Calculated properties

AM05 predicts that Ni2SeO (Fmmm) (remark: doubtful: the cell and its end members may not have kept one structure) has a ΔE_mix vs. P42/mmc NiO and P42/mmc NiSe of 246.9 meV/atom.